Within revPBE, MnAl6 [Cmcm, no. 63] is found to have a density of states within about 0.4 eV of the Fermi level of 0.329 states/eV per atom.
LaZn3Si2 [P6/mmm, no. 191] (initial symmetry P63/m) was studied in GGA-PBE, where its density of states within about 0.4 eV of the Fermi level equals 0.464 states/eV per atom.
In3NAsSb [P3m1, no. 156] was studied in r²SCAN, where its density of states within about 0.4 eV of the Fermi level equals 0.127 states/eV per atom.
Within GGA-PBE, HfTi2NbO8 [Cmmm, no. 65] (remark: doubtful) is found to have a density of states within about 0.4 eV of the Fermi level of 0.367 states/eV per atom and a spin polarisation near the Fermi level of 10.69 %.
In [R-3m, no. 166] was studied in MS2 (remark: doubtful), where its density of states within about 0.4 eV of the Fermi level equals 0.448 states/eV per atom.
Ta3CN2 [Ima2, no. 46] was studied in MS2, where its density of states within about 0.4 eV of the Fermi level equals 0.210 states/eV per atom.
W3MoGe2Si6 [C2/m, no. 12] was studied in r²SCAN, where its density of states within about 0.4 eV of the Fermi level equals 0.119 states/eV per atom.
Within r²SCAN, TaNb3O8 [C2/m, no. 12] (pressurized to 15 GPa) is found to have a density of states within about 0.4 eV of the Fermi level of 0.374 states/eV per atom.
Mo3Si5C8 [P3m1] (+0.75% biaxial strain in the (0001) plane) was studied in rSCAN, where its density of states within about 0.4 eV of the Fermi level equals 0.385 states/eV per atom.
Within GGA-PBEsol, V3Ti2Ge3 [P63/mcm] (on the lattice of Hf3Ti2Ge3) is found to have a density of states within about 0.4 eV of the Fermi level of 1.010 states/eV per atom, a spin polarisation near the Fermi level of 16.90 % and a largest spin moment on one atom of 0.929 μB.
Within GGA-PBEsol, TaAl5 [P6322] (remark: doubtful) is found to have a density of states within about 0.4 eV of the Fermi level of 0.468 states/eV per atom.
NbRu4MoC6 [P-6m2, no. 187] ([0001] axis strained uniaxially by +1.5%) was studied in GGA-PBE, where its density of states within about 0.4 eV of the Fermi level equals 0.528 states/eV per atom.
HfTiV2O8 [C222, no. 21] was studied in rSCAN, where its density of states within about 0.4 eV of the Fermi level equals 0.407 states/eV per atom, its spin polarisation near the Fermi level equals 99.57 % and its largest spin moment on one atom equals 1.053 μB.
Within GGA-PBEsol, MoV3Se8 [C2/m, no. 12] (-1.6% isotropic strain within the (001) plane) is found to have a density of states within about 0.4 eV of the Fermi level of 0.612 states/eV per atom, a spin polarisation near the Fermi level of 0.73 %, a largest spin moment on one atom of 1.046 μB, an energy relative to the unstrained cell of 5.790 meV/atom and a mean in-plane stress, positive in tension of -3.105 GPa.
Li2CoMn3O8 [R-3m, no. 166] was studied in LDA (remark: doubtful), where its density of states within about 0.4 eV of the Fermi level equals 0.308 states/eV per atom and its spin polarisation near the Fermi level equals -86.87 %.
Within LDA, AlZrTaC3 [C2/c, no. 15] is found to have a density of states within about 0.4 eV of the Fermi level of 0.211 states/eV per atom.